compound	symmetry	case	method	remark	result
cubic Ni2W3N	P4132	neutral missing nickel atom, 24-atom cell, from the pure elements	MACE-MPA-0 (machine-learned potential)	-	energy of formation 2.69 eV
NiAs-type TiSe	P63/mmc	Cr substituting for Ti, 1 in 18	r²SCAN	doubtful: the cells may be in different spin or electronic states, so their differences needn't come from the stated change	lattice parameter along the a axis 3.559 angstrom; c lattice constant 6.579 angstrom; avg. dopant–NN distance (6 neighbors) 2.653 angstrom; lattice volume change on a per-atom basis 5.162 %
PtPdSe3S	Cm	-	OFR2	doubtful: the gap is so narrow that the bands may be crossed or inverted	theoretical VBM–CBM gap 0.12 eV
D022 tantalum trialuminide	I4/mmm	bismuth-for-aluminum substitution (site 1 of 2), 1 in 27	r²SCAN	-	ΔE_sub 3.77 eV